DFT (LDA) predicts that cubic silicon(IV) sulfide (space group Pa-3) has an energy relative to the I-42d structure of 347.4 meV/atom.
PBE+D3(BJ) predicts that 4H-stannic sulfide has an energy relative to the I-42d structure of -112.8 meV/atom.
DFT (PBEsol) predicts that tetragonal CGSe (space group P4/mmm) (remark: doubtful: it includes the strain energy of another functional's geometry) has an energy relative to the I-42d structure of 198.7 meV/atom.
DFT (PBEsol) predicts that trigonal silver thioaluminate (space group P3m1) has an energy relative to the I-42d structure of 28.83 meV/atom.
PET-OMat-S (machine-learned potential) gives rhombohedral silver gallate (space group R3m) an energy relative to the I-42d structure of 15.44 meV/atom.